Computed values

When neutral v_In (site 2 of 4) in CaCu4In8 (C2/m) (26 atoms per supercell) is calculated with r2SCAN, the average outward displacement of the defect's nearest neighbors is -0.063 Å and the maximum displacement of a host atom from its unrelaxed position is 0.388 Å.
We ran r2SCAN on neutral v_N in KAg3CdC6N6 (P312) (34 atoms per supercell) and found that its cell spin magnetic moment is 1 μ_B and its largest single-site spin moment (m_max) is 0.437 μ_B.
When Ga_Si in CaAlSi (I4_1md) (substituted fraction x = 1/10) is calculated with r2SCAN, the near-Fermi-level density of states (DOS, window half-width ≈ 0.4 eV) is 0.359 states/eV per atom.
When Ag4CuS2 (R-3m) is calculated with PET-OMat-S (machine-learned potential), the E_f is 0.00 eV/atom.
We ran PET-OMAD-S (machine-learned potential) on ZnSnBiSb (Cc) and found that its cell volume per atom is 32.3 Å³ per atom.
We ran OFR2 on Sc3Pd2In3 (P-62m) and found that its near-Fermi-level density of states (DOS, window half-width ≈ 0.4 eV) is 0.577 states/eV per atom.
When Rb2Li2ZnCdSe4 (C222) is calculated with PET-OMAD-S (machine-learned potential), the polycrystalline transverse sound velocity is 1.810 km/s and the Debye temperature Θ_D from the average sound velocity is 205.2 K.
We ran HSE06+D3(BJ) on Sc_Mo (site 2 of 2) in WTiMo2S8 (Pmm2) (substituted fraction x = 1/4) and found that its near-Fermi-level density of states (DOS, window half-width ≈ 0.4 eV) is 0.162 states/eV per atom.
When Sb_S (site 2 of 2) in orthorhombic AgGaS2 (substituted fraction x = 1/16) is calculated with r²SCAN+D4, the cell spin magnetic moment is 1 μ_B and the largest single-site spin moment (m_max) is 0.255 μ_B.
We ran HSE03+SOC on the (110) face of TaPtZn2 (P4mm) (film thickness 6.0 Å) and found that its near-Fermi-level density of states (DOS, window half-width ≈ 0.2 eV) is 0.417 states/eV per atom.
When S substituting for O in Cu3BiO4 (Pm-3n) (1 in 16) is calculated with r2SCAN, the ΔE_sub is 1.87 eV.
When the (010) surface of Au6Ag5Sn (C2/m) (4.4 Å film) is calculated with HSE06, the E_vac − E_F is 4.44 eV.